First-principles data

monoclinic O2Zr, zirconium-site silver (Ag_Zr), net spin moment: 0 μB for charge -1, 1 μB for charge -2 / r2SCAN (remark: such values missed their lab check) / reorganisation energy λ for q = -1, starting at the q = -2 equilibrium geometry 0.96 eV / SHR in charge state -1, from the geometry of charge state -2 27 / 1D effective phonon energy ħΩ, charge -1, -1/-2 CCD 29 meV / reorganisation energy λ for q = -2, starting at the q = -1 equilibrium geometry 1.06 eV / SHR in charge state -2, from the geometry of charge state -1 33 / 1D effective phonon energy ħΩ, charge -2, -1/-2 CCD 27 meV